Within PET-OMat-S (machine-learned potential), Sr2AgSb [Fm-3m] is found to have a lowest zone-center optical phonon frequency (negative if imaginary) of 63.71 cm⁻¹.
Within EAM (force field), Fe7Co5PdNi [P4mm, tetragonal] (remark: doubtful: it relaxed to a cell whose proportions differ from the given one's by over 8%) is found to have a lowest zone-center optical phonon frequency (negative if imaginary) of 60.23 cm⁻¹.
Within HSE06, NiAuAgSn2 [P3m1, trigonal] is found to have a lowest zone-center optical phonon frequency (negative if imaginary) of 61.70 cm⁻¹.
SrLi2Se2 [C2/c, monoclinic] was studied in PET-OMat-S (machine-learned potential), where its lowest zone-center optical phonon frequency (negative if imaginary) equals -62.23 cm⁻¹.
Within HSE12, MgSc2Fe [P4/mmm, tetragonal] (+1% biaxial strain in the (001) plane) is found to have a lowest zone-center optical phonon frequency (negative if imaginary) of 169.7 cm⁻¹.
VPd3 [P63/mmc, hexagonal] was studied in rVV10, where its lowest zone-center optical phonon frequency (negative if imaginary) equals 58.78 cm⁻¹.
Within r2SCAN, CdMg5SSe5 [P3m1, trigonal] is found to have a lowest zone-center optical phonon frequency (negative if imaginary) of 30.22 cm⁻¹.
CuSi2 [Fm-3m, cubic] was studied in PET-OMat-S (machine-learned potential), where its lowest zone-center optical phonon frequency (negative if imaginary) equals 210.3 cm⁻¹.
Ir4Al5 [P-1, triclinic] was studied in MACE-MPA-0 (machine-learned potential), where its lowest zone-center optical phonon frequency (negative if imaginary) equals 71.31 cm⁻¹.
Within SevenNet-l3i5 (machine-learned potential), Lu5N3O3 [Pmm2, orthorhombic] is found to have a lowest zone-center optical phonon frequency (negative if imaginary) of 26.53 cm⁻¹.
BaSrLuFeO6 [F-43m, cubic] was studied in MACE-MPA-0 (machine-learned potential), where its lowest zone-center optical phonon frequency (negative if imaginary) equals -66.33 cm⁻¹.
Cu7Ag [Fm-3m, cubic] was studied in PET-OMAD-S (machine-learned potential), where its lowest zone-center optical phonon frequency (negative if imaginary) equals 91.28 cm⁻¹.
Within SevenNet-0 (machine-learned potential), Hf3Ta2C3N2 [I4/mmm, tetragonal] is found to have a lowest zone-center optical phonon frequency (negative if imaginary) of 59.74 cm⁻¹.
C2H7ClN4O4Se [P-1, triclinic] was studied in rVV10, where its lowest zone-center optical phonon frequency (negative if imaginary) equals 41.76 cm⁻¹.
NbMo [Pm-3m, cubic] (-3% uniaxial strain along [110]) was studied in PBEsol, where its lowest zone-center optical phonon frequency (negative if imaginary) equals 253.2 cm⁻¹.
Within PET-OMat-S (machine-learned potential), Ag6Cu2Zn [Fmmm, orthorhombic] is found to have a lowest zone-center optical phonon frequency (negative if imaginary) of 65.97 cm⁻¹.
Within HSE06, TaCoGa2 [Cmcm, orthorhombic] is found to have a lowest zone-center optical phonon frequency (negative if imaginary) of 98.56 cm⁻¹.
MgTaPd6 [P4/mmm, tetragonal] was studied in r2SCAN, where its lowest zone-center optical phonon frequency (negative if imaginary) equals 105.2 cm⁻¹.
Ag7Co3 [C2/m, monoclinic] was studied in PET-OMat-S (machine-learned potential), where its lowest zone-center optical phonon frequency (negative if imaginary) equals 38.79 cm⁻¹.
In3Se2S [P3m1, trigonal] was studied in rev-vdW-DF2, where its lowest zone-center optical phonon frequency (negative if imaginary) equals 11.77 cm⁻¹.
Hf4AuZnC2 [P-6m2] was studied in MACE-MPA-0 (machine-learned potential), where its lowest zone-center optical phonon frequency (negative if imaginary) equals 37.30 cm⁻¹.
Within MACE-MPA-0 (machine-learned potential), VRhAu [I4mm, tetragonal] is found to have a lowest zone-center optical phonon frequency (negative if imaginary) of 83.82 cm⁻¹.
Within PET-OMat-S (machine-learned potential), ordered In0.875Al0.125Sb [Amm2, orthorhombic] is found to have a lowest zone-center optical phonon frequency (negative if imaginary) of 24.93 cm⁻¹.
Cu2ZnPbS4 [I-42m, tetragonal] was studied in PET-OMat-S (machine-learned potential), where its lowest zone-center optical phonon frequency (negative if imaginary) equals 68.38 cm⁻¹.
Within PET-MAD-S 1.6 (machine-learned potential), MgZr4N5 [Immm] is found to have a lowest zone-center optical phonon frequency (negative if imaginary) of 136.5 cm⁻¹.
Sn2GeS3 [C2/c] was studied in SevenNet-0 (machine-learned potential), where its lowest zone-center optical phonon frequency (negative if imaginary) equals -110.3 cm⁻¹.
Within PET-OMat-S (machine-learned potential), MnRu3Ga4 [P4/mmm] is found to have a lowest zone-center optical phonon frequency (negative if imaginary) of 62.67 cm⁻¹.
YLuSi2 [Amm2] was studied in PET-OMat-S (machine-learned potential), where its lowest zone-center optical phonon frequency (negative if imaginary) equals 124.0 cm⁻¹.
Within PBEsol, Ba2NCl [R-3m] is found to have a lowest zone-center optical phonon frequency (negative if imaginary) of 66.45 cm⁻¹.
Within r2SCAN, MnFe2Al [P4/mmm, tetragonal] (remark: doubtful) is found to have a lowest zone-center optical phonon frequency (negative if imaginary) of 224.1 cm⁻¹.
CrTiNbN3 [I4mm, tetragonal] was studied in SevenNet-0 (machine-learned potential) (remark: not the ground state), where its lowest zone-center optical phonon frequency (negative if imaginary) equals 88.95 cm⁻¹.
Within SevenNet-l3i5 (machine-learned potential), WCo4Al3 [I4/mmm, tetragonal] is found to have a lowest zone-center optical phonon frequency (negative if imaginary) of 69.80 cm⁻¹.